Calculated properties

## In3 Mg4 Rh2 in C2/m
r2SCAN results
resistivity times mean free path along worst axis: 18.9 ×10⁻¹⁶ Ω m²

## Cu1 Rh3 Y2 in R3̄m
r2SCAN results
resistivity times mean free path along worst axis: 12.2 ×10⁻¹⁶ Ω m²

## Al1 Au3 Pd1 in C2/m
r2SCAN results
resistivity times mean free path along worst axis: 16.5 ×10⁻¹⁶ Ω m²

## Hg2 Tc1 Zr3 in P4/mmm
r2SCAN results
resistivity times mean free path along worst axis: 18.1 ×10⁻¹⁶ Ω m²

## Gd1 O6 V1 Yb2 in C2/m
r²SCAN+U results
resistivity times mean free path along worst axis: 193 ×10⁻¹⁶ Ω m²
spin polarisation of current: 100 %

## Cr2 P1 in P6̄2m
r2SCAN results
resistivity times mean free path along worst axis: 36.8 ×10⁻¹⁶ Ω m²
spin polarisation of current: -38 %

## Al3 Hf2 Ti1 in P6₃/mmc
r2SCAN results
resistivity times mean free path along worst axis: 32.7 ×10⁻¹⁶ Ω m²
spin polarisation of current: 34 %

## Ca2 Ge3 Pd1 Pt4 in P4̄m2
r2SCAN results
resistivity times mean free path along worst axis: 31.3 ×10⁻¹⁶ Ω m²